Crystal; Method; Ru-Si distance (new bond in the first product) [Å]; Ru-Si Mayer bond order (new bond in the first product); Hirshfeld charge on the Ru in the first product [e]; Si-C distance (new bond in the second product) [Å]; Si-C Mayer bond order (new bond in the second product); Hirshfeld charge on the Si in the second product [e]
gas-phase silylation Ru(CH3)Cp(CO)2 + Si2H6 → Ru(SiH3)Cp(CO)2 + SiH3CH3; ωB97X-D3(BJ); 2.36; 0.90; 0.25; 1.87; 1.10; 0.31